Calculated properties

Q: What does PBE0 give for N on O's site next to N on O's site in alpha-quartz GeO2 (P3121) (remark: the host may rearrange around N_O–N_O(+2))?
A: The binding energy (positive if they attract) (N_O(+1) + N_O(+1) → N_O–N_O(+2)) is 3.14 eV.